compound; space group; system; theory; remark; result
gaseous IrF3Cl; -; name: chlorotrifluoroiridium; ωB97X-D3(BJ); -; "shortest Ir–F bond length (central atom to ligand) 1.839 Å; maximum centre-to-ligand Ir–F distance 1.857 Å; Ir-Cl internuclear distance 2.181 Å; minimum Cl-Ir-F angle 92 degrees; largest ∠Cl–Ir–F 180 degrees; minimum bond angle θ(F–Ir–F) 88 degrees"
SiOCN (amorphous, 11 at% H, model formula Si₄₀O₄₀N₁₈C₁₀H₁₄); -; reaction Si-N + HF → Si-F + H-N of one molecule with one Si-N bond, one site chosen for a low TS energy: bond length 1.73 Å, Si under attack bound to 3 O and 1 N, departing N bound to 1 H and 2 Si at 116° and 116° from the bond; PBE0-D3(BJ) on r²SCAN+rVV10 geometries; "barely checked against measurements; the glass is a bond-switching model; probably about 0.2 eV too low, to judge by coupled cluster on molecules; the highest of 2 saddles"; "transition-state energy relative to the gas-phase molecule and pristine glass 0.02 eV; activation energy relative to the molecule's lowest-energy state next to the bond 0.79 eV"
polar orthorhombic (Pca21) ZrO₂ with Si on 6.25% of the cation sites and Ce on 6.25% of the cation sites; -; σ = 0, single SQS configuration, Zr₂₈Si₂Ce₂O₆₄; r²SCAN+rVV10; -; "Bader charge of Si (average) 3.27 e; Bader charge of Zr (average) 2.69 e; Bader charge of Ce (average) 2.41 e; Bader charge of O (average) -1.35 e"
RuAl(100) slab with one N atom substituted at the Ru site 1.3 Å below its Al-terminated surface; -; off-site relaxation of N; rev-vdW-DF2; this method missed its lab check on pure metals; "N-on-Ru defect formation energy E_f (chemical potentials: gas-phase NH₃ − 3/2 H₂ for N, elemental solid for Ru) 0.97 eV; segregation energy E_seg with respect to the same type of site at a depth of 4.3 Å (negative if this site is favoured) -1.82 eV"
single Si vacancy on NbSi₂(112̄0) (C40 structure, Nb/Si termination); -; most stable termination, unreconstructed; RPBE; "not checked against measurements; its lowest form is Si vacancy plus Si on Nb's site plus Nb on Si's site; this ideal face wouldn't be stable in equilibrium"; effective formation energy, measured from the perfectly stoichiometric bulk crystal at 300 °C 1.23 eV
amorphous In-Ga-Zn oxide (In:Ga:Zn = 2:2:1); -; Ga atom (bonded to 4 O at 1.83 to 1.94 Å), defect-free, quenched sample 7; r²SCAN with semicore states; "such values missed their lab check; a learned potential made the glass"; ⁷¹Ga quadrupole coupling constant (C_Q) 22.1 MHz
fluorinated ZnO(101̄0) in the wurtzite structure, 11.9×10¹⁴ F/cm²; -; ligand transfer F* + Ga(CH3)3 → CH3* + GaF(CH3)2, which hands CH3 to a top Zn atom (originally bonded to 4 F and 1 O), surface unit cell of 1.34 nm²; r²SCAN+rVV10; the surface is metastable, as it has a lower form; "interatomic C-Zn distance in the activated complex (bond made by the reaction) 2.01 Å; interatomic Ga-F distance in the activated complex (bond made by the reaction) 1.94 Å; r(Ga-C) at the TS, bond broken 2.46 Å; F-Zn interatomic distance at the saddle point, shorter of two bonds the reaction breaks 1.96 Å; F–Zn distance at the saddle point, longer of two bonds broken by the reaction 2.40 Å; minimum possible magnitude of the TS imaginary frequency 34 1/cm"
interstitial oxygen in a stack of amorphous HfO₂ sandwiched between TiN(001) electrodes with 5.2 more O atoms per nm²; -; distance 9.4 Å to the electrode's outermost atomic plane, interface 2, in the a-HfO₂ layer, 8.6×10¹³ cm⁻²; LAK; "one site in one model; includes a wider rearrangement of the stack; a lone defect's would differ; only one void was searched; not checked against measurements"; ΔE_f at the gate-electrode Fermi level, O₂ molecules as reference -0.91 eV
InGaZnO₄ quenched into the amorphous state at 270 K ps⁻¹; -; "O atom (bonded to 2 In and 2 Ga; 3.15 Å from the defect) at interstitial H (charge -1; as a hydroxyl; nearest metals Zn at 2.6 Å, In at 2.6 Å, In at 2.7 Å, Ga at 3.0 Å and In at 3.4 Å)"; LAK on r²SCAN geometries; "such values missed their lab check; a learned potential made the glass; metals trap two of the electrons, and in HSE06 such forms are almost never as stable as charge +1"; NQCC C_Q for ¹⁷O 2.88 MHz
zinc-blende InAs; F-43m; C on As's site, charge -1, no free-carrier scattering, 1e20 defects/cm³; r²SCAN + T-matrix and Boltzmann transport; "this method missed its lab check on dopants that give free carriers; the defect's scattering is probably a little low; the host's gap nearly or wholly closes in this functional"; "lattice thermal conductivity κ_L at 200 K 26.4 W/m-K; lattice thermal conductivity κ_L at 400 K 13.4 W/m-K; lattice thermal conductivity κ_L at 600 K 8.58 W/m-K"
the gas-phase dissociative ionization e⁻ + SiBr(OMe) → Si(OMe) + Br⁺ + 2 e⁻; -; -; B2GP-PLYP-D3(BJ)//ωB97X-D3(BJ); not checked against measurements; thermodynamic threshold (T = 0 K) 15.58 eV
gas-phase reaction SnMe3(SiCl3) → SnMe3 + SiCl3; -; -; r²SCAN-D4//PBE0-D3(BJ); -; bond dissociation enthalpy at 298 K 266.4 kJ/mol